DFT results

Q: What does PBE+D3 give for a sheet of In2TeS (remark: doubtful: it includes the strain energy of another functional's geometry)?
A: The E_mix (reference: InS and InTe sheets of the same type) is 4.168 meV/atom.